Computed values

We ran r²SCAN on HSE06 geometries on a La atom occupying a Hf lattice site paired with a Zr atom occupying a Hf lattice site in monoclinic HfO2 (space group P21/c) (charge +1, spin 1, about C1 symmetry, nucleus: O with 2 Hf at 2.05 to 2.11 Å, 1 O at 2.10 Å and 1 La at 2.34 Å, 3.36 Å from the atom with the most spin) (remark: in a test radical the isotropic part was over 25% off the all-electron value) and found that its isotropic part of the ¹⁷O hyperfine tensor is -38.7 MHz and its axial component of the ¹⁷O hyperfine tensor, (A∥ − A_iso)/2 is -38.5 MHz. When a Ge atom occupying an Al lattice site paired with a Ge atom occupying an Al lattice site in α-Al2O3 (charge -1, spin 1/2, about C1 symmetry, nucleus: O with 3 Al at 1.82 to 1.94 Å and 1 Ge at 2.04 Å, 2.04 Å from the atom with the most spin) is calculated with DD-PBE0 on HSE06 geometries (remark: this charge is never the stable one), the isotropic part of the ¹⁷O hyperfine tensor is -168 MHz, the axial component of the ¹⁷O hyperfine tensor, (A∥ − A_iso)/2 is -26.1 MHz, the eQV_zz/h at the ¹⁷O nucleus is 2.21 MHz and the net unpaired spin inside the atomic Voronoi polyhedron is 0.157 electrons.